First-principles data

With PBEsol, we obtain for a thin film exposing the (11-20) face of PdSe (approximately 11 Å thick, with S on the outermost Se sites) a work function of 5.44 eV. With rMS-RPBEl, we obtain for the (110) surface of cubic FeInRh2 [Fm-3m] (t_film = 8.7 Å) a work function of 4.36 eV. Calculations on the (110) surface of tetragonal Hf3NiRu2 [P4/mmm] (t_film = 6.8 Å) with PBEsol yield a work function of 4.30 eV. Calculations on niobium-site tantalum in a sheet of NbS8Sn3 (1/4 substitution) with PBEsol yield a work function of 5.66 eV. Calculations on the (10-10) surface of rhombohedral InPd4Sc2Y [R-3m] (t_film = 6.7 Å) with PBEsol yield a work function of 3.48 eV. With PBEsol, we obtain for the (11-20) surface of rhombohedral InNi2Y [R-3m] (t_film = 6.6 Å) a work function of 3.82 eV. With HSE06, we obtain for the (100) surface of monoclinic B2NiRh3 [C2/m] (t_film = 16.4 Å) a work function of 4.91 eV. Calculations on the (001) surface of Nb2Cu [P4/nmm] (9.0 Å film) with N12 yield a work function of 3.28 eV. Calculations on the (100) surface of tetragonal Ir5Rh4 [I4/mmm] (t_film = 16.1 Å) with HSE06 yield a work function of 4.60 eV. Calculations on the (110) surface of tetragonal RuSc2Sn [P4/mmm] (t_film = 9.1 Å) with HSE03 yield a work function of 3.96 eV. With HSE06, we obtain for the (110) surface of monoclinic Al2Au8Y [C2/m] (t_film = 12.1 Å) a work function of 4.70 eV. Calculations on the (11-20) surface of trigonal CuPdSn2 [P-3m1] (t_film = 8.2 Å) with N12 yield a work function of 4.06 eV.